Relaxed structures from a DFT study of Os on Zn's site in ZnO (P63mc)

They can include metastable forms, forms that only their symmetry keeps from distorting, and reference structures, such as a clean host or a free molecule. Many lattices were held, and may come from another functional. Learned potentials proposed many of the starting structures, and made any amorphous part.

A supercell with the defect (70 O, 1 Os and 69 Zn atoms, charge +1, net moment 1 μB), relaxed in HSE06:
140
Lattice="0 11.2078 -5.2115 8.0885 -8.4059 -5.2115 -8.0885 -8.4059 -5.2115" pbc="T T T"
O 0.013 -9.352 -13.628
O -0.017 -3.704 -13.618
Zn 0.049 -7.451 -13.104
Zn 1.618 -4.654 -13.067
Zn -1.622 -4.674 -13.018
Zn -3.235 -1.879 -13.031
Zn -0.002 -1.837 -12.989
Zn 3.238 -1.837 -12.989
O -3.226 -7.479 -11.058
O 0.02 -7.465 -11.111
O 3.216 -7.465 -11.111
O 1.618 -4.672 -11.084
O -3.233 -1.886 -11.054
O -0.017 -13.029 -11.044
O -1.623 -10.258 -11.037
O 1.618 -10.273 -11.028
O -1.612 -4.68 -11.046
O 0.004 -1.855 -11.011
O 3.232 -1.854 -11.011
O -4.904 0.809 -10.999
O -1.65 0.937 -11.049
O 1.618 0.934 -11.035
O 4.886 0.938 -11.049
Os -6.47 2.057 -10.781
Zn -0.09 -14.849 -10.357
Zn -1.638 -12.116 -10.408
Zn 1.618 -12.133 -10.398
Zn 0.005 -9.32 -10.436
Zn -1.593 -6.552 -10.443
Zn 1.617 -6.533 -10.44
Zn -3.224 -3.75 -10.421
Zn 0.006 -3.742 -10.439
Zn 3.229 -3.742 -10.439
Zn -4.871 -1.053 -10.375
Zn -1.634 -0.933 -10.423
Zn 1.618 -0.924 -10.381
Zn 4.869 -0.932 -10.423
Zn -3.27 1.85 -10.413
Zn -0.016 1.862 -10.432
Zn 3.251 1.862 -10.432
Zn 6.505 1.851 -10.413
O -6.471 1.937 -8.644
O -0.002 -9.337 -8.45
O 3.238 -9.337 -8.45
O -1.618 -6.55 -8.459
O -4.819 -6.498 -8.466
O 1.617 -6.544 -8.464
O 4.853 -6.55 -8.46
O -0.001 -3.748 -8.452
O 3.236 -3.748 -8.452
O -1.623 4.667 -8.457
O 1.618 4.656 -8.462
O 4.859 4.666 -8.457
O -1.625 -12.135 -8.43
O 1.618 -12.136 -8.422
O -3.253 -9.343 -8.433
O -6.471 -3.746 -8.44
O -3.223 -3.721 -8.445
O 6.458 -3.721 -8.446
O -4.865 -0.946 -8.417
O -1.627 -0.93 -8.443
O 1.618 -0.932 -8.37
O 4.863 -0.93 -8.443
O -3.25 1.871 -8.45
O -0.013 1.867 -8.448
O 3.248 1.867 -8.448
O 6.485 1.871 -8.449
O -4.836 4.702 -8.407
Zn -0.036 -1.892 -7.851
Zn 3.272 -1.891 -7.851
Zn -4.902 0.955 -7.892
Zn -4.817 -10.325 -7.816
Zn -1.613 -10.265 -7.818
Zn 1.618 -10.263 -7.813
Zn 4.85 -10.265 -7.818
Zn -3.235 -7.47 -7.817
Zn 0.002 -7.472 -7.826
Zn 3.233 -7.472 -7.826
Zn -1.621 -4.684 -7.83
Zn 1.618 -4.681 -7.833
Zn 4.856 -4.684 -7.83
Zn -4.835 -4.636 -7.806
Zn -6.471 -1.887 -7.782
Zn -3.238 -1.86 -7.799
Zn 6.473 -1.86 -7.8
Zn -1.636 0.937 -7.825
Zn 4.871 0.937 -7.825
Zn 1.618 0.978 -7.847
Zn -3.231 3.732 -7.808
Zn -0.006 3.741 -7.832
Zn 3.241 3.741 -7.832
Zn -1.618 6.527 -7.819
Zn 1.618 6.513 -7.819
O 1.617 -4.683 -5.855
O -0.012 3.732 -5.854
O 3.247 3.731 -5.854
O -3.256 -7.49 -5.837
O -0.005 -7.48 -5.849
O 3.24 -7.48 -5.849
O 6.491 -7.49 -5.837
O -6.472 -7.213 -5.822
O -1.626 -4.682 -5.847
O 4.862 -4.682 -5.847
O -4.837 -4.624 -5.832
O -3.23 -1.853 -5.825
O -0.008 -1.881 -5.824
O 3.244 -1.882 -5.824
O -1.628 0.926 -5.847
O 1.617 0.951 -5.817
O -3.241 3.726 -5.835
O -1.62 6.521 -5.843
O 1.618 6.468 -5.848
O 0.053 9.216 -5.784
Zn 1.618 -0.933 -5.562
Zn -1.619 -6.553 -5.221
Zn 1.618 -6.556 -5.226
Zn 4.853 -6.553 -5.221
Zn -0.002 -3.773 -5.224
Zn 3.237 -3.774 -5.225
Zn -3.216 -3.711 -5.196
Zn -4.858 -0.914 -5.224
Zn -1.626 -0.923 -5.2
Zn 4.863 -0.923 -5.2
Zn -3.261 1.854 -5.232
Zn -0.037 1.881 -5.23
Zn 3.272 1.881 -5.229
Zn 1.618 4.614 -5.206
Zn -1.63 4.656 -5.21
Zn 0.018 7.353 -5.163
Zn -4.765 -6.445 -5.145
O -0.035 1.908 -3.255
O 3.227 -3.751 -3.25
O -3.227 -3.729 -3.219
O 0.009 -3.749 -3.248
O -1.598 -0.937 -3.221
Zn 1.617 1.105 -2.667
Zn -0.035 -1.918 -2.602
Zn -1.619 0.936 -2.606
Zn -0.019 3.771 -2.595
O 1.619 -0.845 -2.53
